Simulation summary

| compound | case | functional | remark | result |
|---|---|---|---|---|
| gas-phase reaction NbBr → Nb + Br | - | PBE0-D3(BJ) | not checked against measurements; spin-orbit coupling is treated only roughly | bond dissociation enthalpy at 298 K 368.5 kJ/mol; reaction entropy at 298 K and 1 bar 91 J/(mol K) |
| α-cristobalite SiO2(101) surface with 4.9 single silanols/nm² | etch step (*CH2)(*O)2SiF + HF(g) + HF(g) → (*CH2)(*O)SiF2 + *OH + HF(g) (HF breaking the Si-O back bond, with a second HF as the proton's relay; CH2 in place of one of the site's O neighbours), cell area 1.63 nm² | transition-state theory on rev-vdW-DF2//r²SCAN+rVV10 | r2SCAN+rVV10 missed its lab check on barriers; a higher saddle may lie on the way | log10 of the rate constant of crossing the barrier in s⁻¹ (from the adsorbed state, 25 °C) -15.2; log10 of the rate constant of crossing the barrier in s⁻¹ (from the adsorbed state, 250 °C) -3.6; log10 of the rate constant of crossing the barrier in s⁻¹ (from the adsorbed state, 600 °C) 2.5 |
| Rh(111) (clean surface) | Xe atom (bonded to Rh of the surface) of reacted XeF2 (split into Xe (on Rh) and 2 × F (on Rh)), surface coverage 1.01 nm⁻² | RPBE ΔSCF on r²SCAN+rVV10 geometries | not checked against measurements; other products may be lower | core-level Xe 3d5/2 binding-energy shift (relative to Xe bonded to 2 F in gaseous XeF2, after adding the adsorbate-free surface's work function) -4.62 eV |
| bare Mo(110) | pinacolborane adsorbed, 1.12 nm² cell | transition-state theory on optB88-vdW//r²SCAN+rVV10 | not checked against measurements | Arrhenius activation energy of molecular desorption (250 °C) 1.79 eV; log10 of the rate constant of molecular desorption in s⁻¹ (150 °C) -3.8; log10 of the rate constant of molecular desorption in s⁻¹ (250 °C) 0.3; log10 of the rate constant of molecular desorption in s⁻¹ (350 °C) 3.1; log10 of the rate constant of molecular desorption in s⁻¹ (450 °C) 5.0 |